DFT-r2SCAN run on YCu5Zn7 (Imm2) finished: average partial charge on yttrium by Bader partitioning = 1.69 e, average partial charge on copper by Bader partitioning = -0.30 e, average partial charge on zinc by Bader partitioning = -0.02 e
DFT-r2SCAN run on Ba3PuRe2N8 (P-3m1) finished: average partial charge on barium by Bader partitioning = 1.52 e, average partial charge on plutonium by Bader partitioning = 2.20 e, average partial charge on rhenium by Bader partitioning = 2.22 e, average partial charge on nitrogen by Bader partitioning = -1.40 e
r2SCAN+rVV10 run on Cs4Ce3AgS8 (R-3m) finished: average partial charge on cesium by Bader partitioning = 0.79 e, average partial charge on silver by Bader partitioning = 0.50 e, average partial charge on cerium by Bader partitioning = 1.96 e, average partial charge on sulfur by Bader partitioning = -1.19 e
DFT-r2SCAN run on Pt2AgZn3 (P4/mmm) finished: average partial charge on platinum by Bader partitioning = -0.71 e, average partial charge on silver by Bader partitioning = -0.22 e, average partial charge on zinc by Bader partitioning = 0.55 e
r2SCAN+rVV10 run on La6As3P2S (C2/m) finished: average partial charge on lanthanum by Bader partitioning = 1.68 e, average partial charge on arsenic by Bader partitioning = -1.70 e, average partial charge on phosphorus by Bader partitioning = -1.77 e, average partial charge on sulfur by Bader partitioning = -1.44 e
DFT-r2SCAN run on SrAu4Ga (Cmcm) finished: average partial charge on strontium by Bader partitioning = 1.45 e, average partial charge on gold by Bader partitioning = -0.51 e, average partial charge on gallium by Bader partitioning = 0.60 e
DFT-r2SCAN run on Pt2AuGa2 (P4/mbm) finished: average partial charge on platinum by Bader partitioning = -0.80 e, average partial charge on gold by Bader partitioning = -0.14 e, average partial charge on gallium by Bader partitioning = 0.87 e
DFT-r2SCAN run on Pd5Al3 (Pbam) finished: average partial charge on palladium by Bader partitioning = -1.12 e, average partial charge on aluminum by Bader partitioning = 1.86 e
DFT-r2SCAN run on LiCaGaP2 (C2/m) finished: average partial charge on lithium by Bader partitioning = 0.86 e, average partial charge on calcium by Bader partitioning = 1.46 e, average partial charge on gallium by Bader partitioning = 0.80 e, average partial charge on phosphorus by Bader partitioning = -1.56 e
r2SCAN+rVV10 run on KMgCrTe3 (P21/m) finished: average partial charge on potassium by Bader partitioning = 0.81 e, average partial charge on magnesium by Bader partitioning = 1.60 e, average partial charge on chromium by Bader partitioning = 1.02 e, average partial charge on tellurium by Bader partitioning = -1.14 e
r2SCAN+U run on Cu2Fe3V(PO4)6 (P1) finished: average partial charge on copper by Bader partitioning = 1.38 e, average partial charge on iron by Bader partitioning = 2.07 e, average partial charge on vanadium by Bader partitioning = 2.45 e, average partial charge on phosphorus by Bader partitioning = 3.90 e, average partial charge on oxygen by Bader partitioning = -1.45 e
DFT-r2SCAN run on NaTbF4 (I41/amd) finished: average partial charge on sodium by Bader partitioning = 0.91 e, average partial charge on terbium by Bader partitioning = 2.39 e, average partial charge on fluorine by Bader partitioning = -0.82 e